Calculated properties

[r2SCAN meta-GGA] TiRuPtAl (P4mm, #99): electronic density of states near the Fermi level (within about 0.4 eV) = 0.532 states/eV per atom
[mBEEF] Sc3Ni4Ge4 (Immm, #71), neutral antisite Ni on the Ge sublattice (9-fold site), cell size N_atoms = 33 (remark: doubtful: the average over energy may be far from the value at the Fermi level itself, and can even change the other way): electronic density of states near the Fermi level (within about 0.4 eV) = 0.557 states/eV per atom
[DFT-LDA] Zr2Zn3 (P4/mbm, #127): electronic density of states near the Fermi level (within about 0.4 eV) = 0.523 states/eV per atom
[HSE06 hybrid DFT] TiPtCu4 (F-43m, #216), Pd substitutional on Pt, 25% Pd substitution: electronic density of states near the Fermi level (within about 0.4 eV) = 0.328 states/eV per atom